Computed values

V2Mo3 in R-3m by r2SCAN meta-GGA => lattice parameter a 4.338 Å, unit cell dimension c 13.45 Å, density 8.861 g cm⁻³, mean nearest-neighbour distance 2.652 Å
C2GaSTi4 in #187 by LDA+U => cell volume per atom 12.9 A^3/atom
AgI3 in #166, under 6 GPa by HSE06 hybrid DFT => calculated energy gap 0.40 eV
AsB4NP2 in #25 by GFN1-xTB (tight binding) => cell volume per atom 10.7 A^3/atom